## K$_{2}$HgSnSe$_{4}$ in No. 121
r²SCAN and r²SCAN+rVV10 results
ω$_{LO}$,max: 253 cm⁻¹

## SnNbF$_{6}$ in No. 12
DFT-r2SCAN results
remark: has imaginary modes
maximum imaginary frequency in the phonon spectrum (given as negative): -271 cm⁻¹
phonon cutoff frequency: 619 cm⁻¹
frequency of the highest longitudinal optical (LO) mode at the Γ point: 614 cm⁻¹